- a Ge dangling bond (backed by two Ge and one O) near the interface of GeO2 on Ge(001), 0.9 Å into the Ge from interface 1, total charge 0, reaction: Ge-H + H2O → Ge-OH + H2: DFT-r2SCAN (remark: one path at one site in one model; an end point may not be fully relaxed; the path dips below its start; the products have a lower arrangement; not checked against measurements) ΔE = E_final − E_initial 0.36 eV
- SiO2 layer on Si(001) (model no. 2), Si dangling bond (backed by three Si, a model of the Pb1 centre) near the interface, 1.1 Å into the Si from interface 2, total charge 0, reaction: Si-H → H in one of that atom's back bonds: RPBE (remark: one path at one site in one model; the bonds that change differ from those named; an end point may not be fully relaxed; the path dips below its end; the same calculation in HSE06 missed its lab check) ΔE = E_final − E_initial 1.41 eV
- O-vacancy defect near the interface of an amorphous SiO2 film on amorphous InGaZnO4 (model #2), 6.6 Å into the amorphous InGaZnO4 from interface 1, total charge +2, reaction: H in the O vacancy + H on a nearby anion → the vacancy + H2: HISS (remark: one path at one site in one model; the end is hardly a minimum; the reactants have a lower arrangement; not checked against measurements) ΔE = E_final − E_initial 1.61 eV
- As dangling bond, one As, one Ga and one In backbond, near the Al2O3/In0.5Ga0.5As(001) interface with As-terminated In0.5Ga0.5As, 1.4 Å into the In0.5Ga0.5As from interface 2, the lower As-terminated (001) face of In0.5Ga0.5As against Al2O3, total charge 0, reaction: among the atoms of As• + HF, a step that breaks As-H and forms As-H: LC-ωPBE (remark: one path at one site in one model; the dangling bond's spin starts on another atom; the products have a lower arrangement; not checked against measurements) ΔE = E_final − E_initial 0.04 eV
- dangling bond of C3≡Si• type near the Al2O3/4H-SiC(0001) interface, 0.9 Å into the 4H-SiC from interface 1, the Si face, (0001), of 4H-SiC against Al2O3, total charge +1, reaction: Si-H + H on an anion → bare Si + H2: DFT-HSE06 (remark: one path at one site in one model; the end was held apart, and is no minimum; the H2 is bound to the site; this method missed its lab check) ΔE = E_final − E_initial 1.27 eV
- a regular Al-O bond near the interface of Al2O3 on Al0.25Ga0.75N(0001), 1.6 Å into the amorphous Al2O3 from interface 1, the Ga face, (0001), of Al0.25Ga0.75N against Al2O3, total charge 0, reaction: among the atoms of Al-O + HF, a step that breaks O-Al, Al-F, O-H and Al-F and forms O-H, O-Al, Al-F and Al-F: HISS (remark: one path at one site in one model; not checked against measurements) ΔE = E_final − E_initial 2.08 eV